{"compound": "monoclinic hafnium dioxide", "system": "(F_{O}–Nb_{Hf}) defect complex, charge 0, spin 1, on the O site with 3 Hf at a mean 2.08 Å, about C1 symmetry, nucleus: Hf with 7 O at 2.02 to 2.26 Å, 3.92 Å from the atom with the most spin", "method": "DD-PBE0 on HSE06 geometries", "remark": "hardly checked against measurements for such a metal; the isotropic part lacks core polarization", "isotropic ¹⁷⁷Hf hyperfine coupling a [MHz]": 3.71, "axial ¹⁷⁷Hf hyperfine coupling b (A∥ = a + 2b) [MHz]": -0.23}